an additional W atom in organosilicate glass (SiCOH) containing one CH3 group for every three Si (q = 0 e, averaged over the simulation cells) was studied in r2SCAN+rVV10 on r2SCAN geometries (remark: not checked against measurements; the glass is a bond-switching model; an electronic state is unsure; a saddle is unconfirmed; a lower path may be missing), where its barrier to migrate 10 Å from its lowest site equals 3.57 eV.
an extra Sr atom in amorphous sp²-bonded BN (charge +2, mean over cells) was studied in r2SCAN+rVV10 on r2SCAN geometries (remark: not checked against measurements; the glass is a bond-switching model; the glass settles at the lowest site, which raises the barrier), where its barrier to migrate 10 Å from its lowest site equals 3.00 eV.